## free-standing (10-10) film of 4 cation layers cut from hexagonal (P-3m1) La2O3, bare slab, Miller indices for a 3.9 × 3.9 × 6.1 Å cell
one-shot HSE06 on r²SCAN+rVV10 orbitals and geometries results
remark: this method missed its lab check; it may have no barrier to the lower form; only metastable; the k-mesh can miss a band edge
ionization energy (IE) from the bulk VBM to the higher of the two faces' vacuum levels: 6.29 eV
IP (bulk VBM, lower-vacuum-level side): 6.25 eV

## low-k organosilicate glass (SiCOH) with a 1:3 CH3:Si ratio (Si30C10O55H30 supercell), one Kr atom, one cell's bottleneck, 11 Si/11 O ring, center 1.21 Å from nearest undisplaced glass atom, min. contact Kr–H 2.64 Å
r²SCAN+rVV10 results
remark: not checked against measurements; the glass is a bond-switching model
bottleneck energy of the easiest permeation path through the glass, relative to the permeant in vacuum: 0.77 eV
activation energy for diffusion, from the most stable site to the top of the easiest path through the glass: 1.02 eV
zero-point energy (ZPE) correction to the energy barrier for permeation: 0.01 eV

## BF3 adsorbed on amorphous InGaZnO4 with 6.9 OH per nm², coverage 0.86 per nm², intact
r²SCAN+rVV10 results
remark: partly dissociated, with a bond stretched by over 18%; one small patch, and a learned potential made the glass; the surface is metastable, as it has a lower form; a bond of the surface opens
surface deformation energy: 1.75 eV
adsorbate distortion energy: 2.96 eV
adsorbate-surface interaction energy relative to the deformed fragments: -6.61 eV
ΔE_c,nl on adsorption (nonlocal dispersion term): -0.24 eV
adsorption-induced change in zero-point energy: 0.03 eV
highest harmonic ν̃ of the adsorbate: 1206 cm-1

## the gas-phase dissociation IrCp(CO)(NMe3) → IrCp(NMe3) + CO
r²SCAN-D4//ωB97X-D3(BJ) results
remark: not checked against measurements
BDE(0 K): 3.12 eV

## a-SiO2 surface model carrying 1.4 free OH per square nanometre, one impact of a neutral 5 eV H atom, incident along the normal, aimed at a point 0.1 Å from the highest Si atom, on a line that passes 1.28 Å from O at the top and 1.96 Å from H 0.1 Å above the top, slab at 0 K, at the moment of the greatest force on the projectile
RPBE on r²SCAN geometries results
remark: not checked against measurements; one trajectory, not a mean; a learned potential made the glass
E_pot relative to the resting slab plus the isolated projectile: 4.56 eV

## diamond cubic silicon, S_{Si}-C_{i} pair, μ_tot(q = +1) = 1 μB, μ_tot(q = 0) = 0 μB
HISS results
remark: the same atoms are lower as another defect; such values missed their lab check
emission bandwidth at 0 K for electron capture by a center of charge +1: 0.17 eV
full width at half maximum of the emission band at 0 K for hole capture at charge 0: 0.16 eV

## free-standing (110) slab of polar orthorhombic (Pca21) Hf0.5Zr0.5O2 with 8 cation layers, polar direction c, Hf/Zr/Hf/Zr plane sequence, each surface loses 3 O per 37 Å² cell and gains 2 F per O lost
PBEsol on r²SCAN+rVV10 geometries results
remark: not checked against measurements
bulk energy of the parent phase with respect to monoclinic P21/c bulk: 55.8 meV per cation

## baddeleyite-type hafnia, point defect Sn_{Hf}, μ_tot(q = 0) = 0 μB, μ_tot(q = -1) = 1 μB
r²SCAN + one-dimensional multiphonon theory with HSE06 coupling results
remark: one charge is never the lowest (negative U); from an extrapolated curve; near or past the s-wave limit, so it only shows fast capture; such values missed their lab check badly, and real capture can be far faster
electron capture cross section by direct multiphonon emission at 300 K for the defect in charge state 0: 2e-14 cm²

## a shorted capacitor of polar (Pca21) Hf0.5Zr0.5O2 (001) between TaN(110) electrodes, 8 cation planes thick, ordered alloy, rock-salt TaN strained to fit the film, abrupt single-domain model, polarization counted from cubic fluorite, at the interface that the polarization points toward
r²SCAN+rVV10 results
remark: not checked against measurements; the film reconstructed here
areal density of O(film)–Ta(electrode) contacts: 12.6 per nm²
length of the shortest contact between oxygen in the film and tantalum in the electrode: 2.05 angstrom
average contact length d_avg from oxygen in the film to tantalum in the electrode: 2.15 angstrom
areal density of Zr(film)–N(electrode) contacts: 5.0 per nm²
length of the shortest contact between zirconium in the film and nitrogen in the electrode: 2.19 angstrom
average contact length d_avg from zirconium in the film to nitrogen in the electrode: 2.36 angstrom

## substitutional Cu on the Ta site in amorphous Ta50Si20N30, mean value over the sites sampled
PBEsol on r²SCAN geometries results
remark: not checked against measurements; a learned potential made the glass; sites were chosen for an easy hop of the host's atom
vacancy binding energy, E_b, with a neighbouring Ta vacancy (positive if attractive): 0.07 eV

## hydroxylated α-Al2O3(0001), with 15.3 bridging OH per nm², C atom (in C3H8AlO2; bonded to H, O and 2 C) of the adsorbed product of the step O-AlMe(OiPr)* + H2O → O-Al(OH)(OiPr)* + CH4 (earlier: AlMe2(OiPr) monomer binds at O-H and loses Me as CH4), coverage 0.73 per nm²
HSE06 ΔSCF on r²SCAN+rVV10 geometries results
remark: not checked against measurements; the product may have lower forms
C 1s XPS chemical shift vs. C bonded to H, O and 2 C in gaseous dimethylaluminium isopropoxide: -1.39 eV

## the reaction cyclo[C(CH2CH3)CH2CHCHCHCH]* → PhEt* + H* on Mo(321), PhEt: ethylbenzene
RPBE//rev-vdW-DF2 results
transition-state energy relative to the adsorbed reactant: 0.28 eV

## formation of the Ru(PF3)3⁺/H⁻ ion pair in electron collisions with free RuH(PF3)3 molecules
B2GP-PLYP-D3(BJ)//ωB97X-D3(BJ) results
remark: not checked against measurements
thermodynamic energy threshold E_thr at 0 K: 9.74 eV

## the gas-phase reaction GeCl(NMe2)3 → GeCl(NMe2)2 + NMe2
r²SCAN-D4//PBE0-D3(BJ) results
remark: not checked against measurements
bond dissociation enthalpy (BDE) at 298 K: 257.2 kJ/mol

## Zn-O bond cleavage in Zn(OH)(H2O)2-OSn(OH)3 (a cluster model for In, Ga, Zn or Sn oxides such as IGZO or ITO) by aqueous HF, 3 extra explicit H2O, [etchant] = 1 M, incoming ligand coordinates to the metal first
ωB97M-V/C-PCM//B3LYP-D4 results
remark: this method missed its lab check; the change with temperature is unreliable; the metal has fewer neighbors than in many solids, so may react far more easily than its film; the metal may hold too few waters; ωB97M-V's barriers on metals are below measured ones; forms with a further bridge, which can be much lower, were left out
per-bond log10 TST rate (rate in s⁻¹) for 1 M etchant at T = 80 °C: 5.3

## clean AlN(0001)-2×2 with Al adatoms, reaction AlCH3(g) → AlCH3* (adsorption of a growth species), 1.00 nm² cell
r²SCAN+rVV10 results
remark: not checked against measurements
E_ad (< 0 for a bound adsorbate): -3.08 eV

## extra H atom at an interstitial site near the amorphous Al2O3/amorphous SiO2 interface, on the a-SiO2 side, 0.3 Å from interface 2, bonds: 1 O at charge +1, 1 Al at charge -1
r²SCAN results
remark: one site in one model; the same calculation in HSE06 missed its lab check
(+1/-1) charge transition level above the a-Al2O3 VBM: 3.03 eV

## the aqueous equilibrium [Fe(OH)2(H2O)4]⁺ ⇌ [Fe(OH)3(H2O)3] + H⁺
LC-ωPBE-D3(BJ)/SMD//B3LYP-D4 with no outer waters and a literature proton hydration energy results
remark: the same calculation in ωB97M-V/SMD missed its lab check; the method's mean absolute error on like measurements is 4.1 log units
dissociation constant (pKa, 25 °C): 7.8

## the gas-phase dissociative ionization e⁻ + SnCl2(OiPr) → SnCl2 + OiPr⁺ (rearranged) + 2 e⁻
r²SCAN-D4//ωB97X-D3(BJ) results
remark: not checked against measurements
thermodynamic energy threshold E_thr at 0 K: 7.13 eV

## amorphous Ga-Zn oxide (Ga:Zn = 1:5), Ga atom (neighbours O at 1.82, 1.84, 1.88 and 1.89 Å; nearest metal Zn at 3.05 Å; 2.28 Å from the defect) at interstitial H (charge +1; as a hydroxyl; nearest metals Ga at 2.3 Å, Zn at 2.6 Å, Ga at 2.7 Å, Zn at 2.9 Å and Zn at 3.1 Å)
LAK ΔSCF on r²SCAN geometries results
remark: not checked against measurements; a learned potential made the glass; without the cell's charged background, about 0.2 eV higher per unit of positive charge
Ga 2p BE shift vs. mean Ga BE of the defect-free film: 0.04 eV

## amorphous HfF4, ligand transfer F* + SiCl4 → Cl* + SiFCl3, which hands Cl to a top Hf atom (originally bonded to 6 F), 1.39 nm² cell
transition-state theory on rev-vdW-DF2//r²SCAN+rVV10 results
remark: r2SCAN+rVV10 missed its lab check on barriers; one site of one small amorphous model
log10(rate/s⁻¹) per free site, from the gas at 1 Torr and 150 °C: -4.4
log10(rate/s⁻¹) per free site, from the gas at 1 Torr and 250 °C: -3.5
log10(rate/s⁻¹) per free site, from the gas at 1 Torr and 350 °C: -2.9
log10 of the unimolecular rate constant in s⁻¹ at 150 °C, adsorbed state to transition state: 2.6
log10 of the unimolecular rate constant in s⁻¹ at 250 °C, adsorbed state to transition state: 4.2
log10 of the unimolecular rate constant in s⁻¹ at 350 °C, adsorbed state to transition state: 5.2

## free-standing ZrO2 slab (parent phase: tetragonal P42/nmc, orientation: (112), cation layers: 8), indexing cell 3.6 Å × 3.6 Å × 5.2 Å, H2O uptake of 2 per 37 Å² per side
r²SCAN+rVV10 results
remark: not checked against measurements; it may have no barrier to the lower form; sensitive to the arrangement of H; only metastable; the k-mesh can miss a band edge
ionisation potential averaged over the two faces: 6.99 eV
electron affinity χ (two-surface average): 2.24 eV
calculated band-gap energy (counting any surface states): 4.75 eV

## MFM capacitor at V = 0 (film: Pca21 HfO2 (001), both electrodes: TaC (111) with C termination), 8 cation planes thick, rock-salt TaC strained to fit the film, single domain, polarization counted from cubic fluorite
PBEsol on r²SCAN+rVV10 geometries results
remark: the same calculation in HSE06 missed its lab check; an electrode reconstructed; an interface reacted
electron barrier Φ_e at the interface with negative bound polarization charge: 2.39 eV
conduction-band offset from the electrode Fermi level (P toward the interface): 2.80 eV
hole injection barrier at the electrode from which the polarization points away: 2.13 eV
Φ_p (P pointing toward the interface): 1.71 eV

## clean RuAl(110) surface, C atom (bonded to 3 H and O; C-O 1.42 Å; one of 3 alike) of intact adsorbed Ti(OMe)4, adsorbed at an areal density of 1.00/nm²
r²SCAN ΔSCF on r²SCAN+rVV10 geometries results
remark: not checked against measurements
core-level C 1s binding-energy shift (relative to C bonded to 3 H and O in gaseous Ti(OMe)4, after adding the adsorbate-free surface's work function): -1.29 eV
initial-state part of the C 1s shift (relative to C bonded to 3 H and O in gaseous Ti(OMe)4, after adding the adsorbate-free surface's work function): 0.87 eV
final-state (screening) part of the C 1s shift (relative to C bonded to 3 H and O in gaseous Ti(OMe)4, after adding the adsorbate-free surface's work function): -2.16 eV